- electron-induced dipolar dissociation of gaseous IrCl2Br2 into Br⁻ and IrCl2Br⁺: PBE0-D3(BJ)//ωB97X-D3(BJ) (remark: not checked against measurements; a ground state's spin is unsure) thermochemical threshold at 0 K 7.89 eV
- gas-phase ion-pair formation e⁻ + BMe2(NH2) → BMe(NH2)⁺ + CH3⁻ + e⁻: B2GP-PLYP-D3(BJ)//ωB97X-D3(BJ) (remark: not checked against measurements) thermochemical threshold at 0 K 10.44 eV